DFT results

## α-cristobalite SiO2(101) with 4.9 single silanols per nm², band of the Si-O stretch of OH bonded to Si (mixed with the motion of the slab's own bonds; the lower in wavenumber of 2 such; one mode per cell) at the reacting site before the step Al-O-H* + Hf(NMe2)4 → Al-O-Hf(NMe2)3* + HNMe2 (earlier: AlMe3 monomer binds at O-H and loses Me as CH4, then H2O replaces the grafted group's Me with OH, releasing CH4 (twice)), 1.6 nm² cell
r²SCAN+rVV10 results
remark: such values missed their lab check in r2SCAN+rVV10
harmonic wavenumber: 927 1/cm